Calculated properties

a film of TaSe3(001) on In2O3(100) was studied in r2SCAN+rVV10, where its shortest distance across equals 1.81 Å and its interface dipole equals -0.175 eV.
Within r2SCAN+rVV10, a film of Mo(100) on Ar(111), coincidence cell 4 is found to have a shortest distance across of 3.58 Å and an interface dipole of 0.840 eV.
Within r2SCAN+rVV10, a film of Zn(0001) on Na2S(110), coincidence cell 2 is found to have a shortest distance across of 2.41 Å and an interface dipole of 1.37 eV.
R-3m B13C2(01-12) on Pnma CaZrO3(001) was studied in r2SCAN+rVV10, where its shortest distance across equals 1.41 Å and its interface dipole equals 2.08 eV.
a film of BaPdS2(010) on Si(111) was studied in r2SCAN+rVV10, where its shortest distance across equals 2.22 Å.
Within r2SCAN+rVV10, Im-3m Na(110) on P4/mbm Nb3Si2(110) is found to have a shortest distance across of 3.04 Å and a contact potential of -1.59 eV.
Within r2SCAN+rVV10, a film of Cu(111) on Li3As(0001) is found to have a shortest distance across of 2.32 Å and an interface dipole of 2.79 eV.
Within r2SCAN+rVV10, a film of NiB(010) on Ca3SnO(110) is found to have a shortest distance across of 2.69 Å and an interface dipole of 2.88 eV.
Within r2SCAN+rVV10, Fm-3m Au(100) on C2/c Y2GeO5(10-1) is found to have a shortest distance across of 2.25 Å and an interface dipole of 0.206 eV.
a film of HoRh(111) on Mg2NF(100), coincidence cell 2 was studied in r2SCAN+rVV10, where its shortest distance across equals 2.09 Å and its interface dipole equals 1.55 eV.
a film of HfH2(101) on SiO2(100) (P4_12_12), coincidence cell 2 was studied in r2SCAN+rVV10, where its shortest distance across equals 1.95 Å.
Within r2SCAN+rVV10, Fm-3m Ag(111) on Pbca ZnAs(100) is found to have a shortest distance across of 2.48 Å and an interface dipole of -0.550 eV.
Within r2SCAN+rVV10, a film of Ta3B2(100) on Li2Te(110) is found to have a shortest distance across of 2.27 Å and an interface dipole of 0.802 eV.
P6/mmm AlB2(10-11) on Ia-3d Y3Al5O12(110) was studied in r2SCAN+rVV10, where its shortest distance across equals 1.53 Å.
Within r2SCAN+rVV10, a film of Ta(100) on BaTe(100) is found to have a shortest distance across of 2.93 Å and an interface dipole of 1.29 eV.
Within r2SCAN+rVV10, a film of PtTe2(0001) on cubic GeTe(111) is found to have a shortest distance across of 3.05 Å and an interface dipole of 0.0906 eV.
Within r2SCAN+rVV10, Fm-3m Au(111) on P-3c1 Mg4Ta2O9(0001) is found to have a shortest distance across of 2.84 Å and an interface dipole of 1.16 eV.
a film of NbAs(103) on SiGe(110) was studied in r2SCAN+rVV10, where its shortest distance across equals 2.37 Å and its interface dipole equals -0.125 eV.
Within r2SCAN+rVV10, Im-3m Ta(110) on P42/mnm TiO2(100) is found to have a shortest distance across of 1.95 Å and an interface dipole of -0.531 eV.
Within r2SCAN+rVV10, a film of Mn5Ge3(0001) on t-HfO2(101) is found to have a shortest distance across of 1.94 Å and an interface dipole of -0.0689 eV.
a film of MgPdF6(0001) on SiO2(101) (P4_12_12) was studied in r2SCAN+rVV10, where its shortest distance across equals 1.58 Å and its interface dipole equals 0.399 eV.
a film of WC(11-20) on SeO2(100) was studied in r2SCAN+rVV10, where its shortest distance across equals 2.05 Å and its interface dipole equals -1.51 eV.
a film of Ir4Si5(001) on Cu2CdSiTe4(103), coincidence cell 2 was studied in r2SCAN+rVV10, where its shortest distance across equals 2.29 Å and its interface dipole equals 0.224 eV.
a film of Pt(111) on RbLaO2(0001) was studied in r2SCAN+rVV10, where its shortest distance across equals 3.35 Å and its interface dipole equals 4.03 eV.
Within r2SCAN+rVV10, a film of VH2(111) on InF3(01-12), coincidence cell 2 is found to have a shortest distance across of 1.99 Å and an interface dipole of -1.25 eV.
a film of Ta5Si3(101) on InGaSb2(100) [zincblende (110)] was studied in r2SCAN+rVV10, where its shortest distance across equals 2.48 Å and its interface dipole equals -0.583 eV.
Within r2SCAN+rVV10, a film of Ti(10-11) on BaMgF4(010) is found to have a shortest distance across of 2.08 Å and an interface dipole of 1.82 eV.
a film of Mo(100) on rhombohedral Al2O3(01-12) was studied in r2SCAN+rVV10, where its shortest distance across equals 2.19 Å and its interface dipole equals 0.593 eV.
Within r2SCAN+rVV10, a film of Be(0001) on ZnCN2(110), coincidence cell 2 is found to have a shortest distance across of 1.70 Å and an interface dipole of -0.0419 eV.
I-43d Bi4Ge3O12(100) on I-42d SiO2(001) was studied in r2SCAN+rVV10, where its shortest distance across equals 1.60 Å.
Within r2SCAN+rVV10, a film of LaZn(110) on hexagonal GaN(11-20) is found to have a shortest distance across of 2.09 Å and an interface dipole of -1.24 eV.
Within r2SCAN+rVV10, a film of Sn(110) on BaZrN2(001) is found to have a shortest distance across of 2.24 Å and an interface dipole of 3.55 eV.